Simulation summary

Formula & Symmetry & Case & Method & Remark & Result \\
\hline
4H-carborundum & - & manganese atom occupying a silicon lattice site, on the hexagonal site of Si, net spin 4 μB at charge -1 and 5 μB at charge -2 & HSE06 + one-dimensional multiphonon theory & such values missed their lab check badly, and real capture can be far faster & direct multiphonon electron capture cross-section at 300 K, charge state -1 2.6e-19 cm²; direct multiphonon electron capture cross-section at 150 K, charge state -1 5.5e-20 cm²; direct multiphonon electron capture cross-section at 450 K, charge state -1 7.5e-19 cm²; direct multiphonon electron capture coefficient at 300 K for the defect in charge state -1 5.2e-12 cm³/s; thermal activation energy of σn near 300 K, electron capture at q = -1 0.06 eV \\
hexagonal gallium(III) nitride & - & rhenium atom occupying a gallium lattice site, net spin 1 μB at charge +1 and 0 μB at charge 0 & r2SCAN + one-dimensional multiphonon theory with HSE06 coupling & one charge would lose its carrier to a band; other routes probably dominate; such values missed their lab check badly, and real capture can be far faster & direct multiphonon electron capture cross-section at 300 K, charge state +1 6.3e-21 cm² \\
β-trisilicon tetranitride & - & oxygen atom occupying a nitrogen lattice site, on the N site with 3 Si neighbours at a mean 1.73 Å, net spin 0 μB at charge +1 and 1 μB at charge 0 & DD-r2SCAN + one-dimensional multiphonon theory with HSE06 coupling & one charge is never the lowest (negative U); one vibration describes it poorly; from an extrapolated curve; other routes probably dominate; such values missed their lab check badly, and real capture can be far faster & direct multiphonon electron capture cross-section at 300 K, charge state +1 5.6e-15 cm² \\
InGaZnO4 & P2/m & S on O's site, with its cations ordered, on the O site with 2 Ga + 2 Zn neighbours at a mean 2.03 Å, net spin 1 μB at charge +1 and 0 μB at charge 0, in a metastable form at charge 0 & DD-r2SCAN + one-dimensional multiphonon theory with HSE06 coupling & one charge is never the lowest (negative U); such values missed their lab check badly, and real capture can be far faster & σp(T = 300 K) for direct multiphonon capture of a hole at a defect of charge 0 9.4e-17 cm² \\
monoclinic zirconium oxide & - & ruthenium atom occupying a zirconium lattice site, net spin 2 μB at charge +2 and 3 μB at charge +1 & HISS + one-dimensional multiphonon theory with HSE06 coupling & the spin is unsure; a lower electronic state was found; the host also self-traps holes; such values missed their lab check badly, and real capture can be far faster & σp(T = 300 K) for direct multiphonon capture of a hole at a defect of charge +1 5.5e-19 cm² \\
diamond cubic elemental silicon & Fd-3m & tungsten interstitial defect, net spin 1 μB at charge +1 and 0 μB at charge 0 & DD-r2SCAN + one-dimensional multiphonon theory with HSE06 coupling & from an extrapolated curve; other routes probably dominate; such values missed their lab check badly, and real capture can be far faster & σp(T = 300 K) for direct multiphonon capture of a hole at a defect of charge 0 4.3e-17 cm² \\
alpha-aluminium oxide & R-3c & chromium atom occupying an aluminum lattice site, net spin 3 μB at charge 0 and 4 μB at charge -1 & HSE06 + one-dimensional multiphonon theory & from an extrapolated curve; such values missed their lab check badly, and real capture can be far faster & direct multiphonon electron capture cross-section at 300 K, charge state 0 4.6e-16 cm²; direct multiphonon electron capture cross-section at 150 K, charge state 0 6e-16 cm²; direct multiphonon electron capture cross-section at 450 K, charge state 0 4.1e-16 cm²; direct multiphonon electron capture coefficient at 300 K for the defect in charge state 0 8.6e-09 cm³/s; thermal activation energy of σn near 300 K, electron capture at q = 0 -0.01 eV \\
low quartz (silicon dioxide) & - & silicon-site vacancy, net spin 0 μB at charge 0 and 1 μB at charge -1, in a metastable form at charge 0 & HSE06 + one-dimensional multiphonon theory & may be a broken-symmetry spin state; one charge is never the lowest (negative U); one vibration describes it poorly; from an extrapolated curve; other routes probably dominate; such values missed their lab check badly, and real capture can be far faster & σp(T = 300 K) for direct multiphonon capture of a hole at a defect of charge -1 4.1e-18 cm²; σp(T = 150 K) for direct multiphonon capture of a hole at a defect of charge -1 2.4e-18 cm²; σp(T = 450 K) for direct multiphonon capture of a hole at a defect of charge -1 9e-18 cm²; hole trapping coefficient at 300 K via direct multiphonon emission, trap charge state -1 prior to capture 2.3e-11 cm³/s; apparent activation energy Eσ for hole capture at charge -1, from the cross-section near 300 K 0.04 eV \\
monoclinic HfO2 & P21/c & Hg on Hf's site, net spin 1 μB at charge +1 and 0 μB at charge 0 & HISS + one-dimensional multiphonon theory with HSE06 coupling & the host also self-traps holes; such values missed their lab check badly, and real capture can be far faster & σp(T = 300 K) for direct multiphonon capture of a hole at a defect of charge 0 2.4e-16 cm² \\
zincblende SiGe & - & platinum atom occupying a silicon lattice site, an ordered alloy, net spin 1 μB at charge -1 and 0 μB at charge -2 & DD-r2SCAN + one-dimensional multiphonon theory with HSE06 coupling & the same atoms are lower as another defect; the spin is unsure; such values missed their lab check badly, and real capture can be far faster & direct multiphonon electron capture cross-section at 300 K, charge state -1 5.7e-17 cm² \\
diamond-cubic germanium & Fd-3m & substitutional silver dopant, net spin 2 μB at charge -1 and 1 μB at charge -2 & r2SCAN + one-dimensional multiphonon theory with HSE06 coupling & the spin is unsure; the carrier changes its orbital on the way; other routes probably dominate; such values missed their lab check badly, and real capture can be far faster & direct multiphonon electron capture cross-section at 300 K, charge state -1 8.4e-20 cm² \\
monoclinic gallia & - & nitrogen interstitial defect, net spin 2 μB at charge +1 and 1 μB at charge 0, in a metastable form at charge +1 & r2SCAN + one-dimensional multiphonon theory with HSE06 coupling & from an extrapolated curve; other routes probably dominate; depends on where the coupling is taken; such values missed their lab check badly, and real capture can be far faster & direct multiphonon electron capture cross-section at 300 K, charge state +1 3.9e-15 cm² \\
wurtzite ZnO & P63mc & vacancy of Zn, net spin 2 μB at charge 0 and 1 μB at charge -1 & r2SCAN + one-dimensional multiphonon theory with HSE06 coupling & from an extrapolated curve; such values missed their lab check badly, and real capture can be far faster & direct multiphonon electron capture cross-section at 300 K, charge state 0 3.7e-22 cm² \\
wurtzite aluminium nitride & - & calcium atom occupying an aluminum lattice site, net spin 2 μB at charge +1 and 1 μB at charge 0 & HSE06 + one-dimensional multiphonon theory & the carrier changes its orbital on the way; from an extrapolated curve; such values missed their lab check badly, and real capture can be far faster & σp(T = 300 K) for direct multiphonon capture of a hole at a defect of charge 0 3.3e-15 cm²; σp(T = 150 K) for direct multiphonon capture of a hole at a defect of charge 0 4.9e-15 cm²; σp(T = 450 K) for direct multiphonon capture of a hole at a defect of charge 0 2.5e-15 cm²; hole trapping coefficient at 300 K via direct multiphonon emission, trap charge state 0 prior to capture 3.1e-08 cm³/s; apparent activation energy Eσ for hole capture at charge 0, from the cross-section near 300 K -0.02 eV \\